Crystal  System  Theory  Remark  ΔBE(Zn 2p) relative to the Zn mean in the defect-free film [eV]
amorphous In-Ga-Zn-O (In:Ga:Zn = 4:2:3)  Zn atom (neighbours O at 1.95, 1.99, 2.01 and 2.19 Å; nearest metal Zn at 2.77 Å; 2.56 Å from the defect) at an O vacancy (charge +2; the missing O was bonded to 2 In, 1 Ga and 1 Zn; nearest metals Ga at 2.0 Å, In at 2.1 Å, In at 2.5 Å, Zn at 2.6 Å and Zn at 3.2 Å)  r²SCAN ΔSCF  not checked against measurements; a learned potential made the glass; without the cell's charged background, about 0.2 eV higher per unit of positive charge  0.96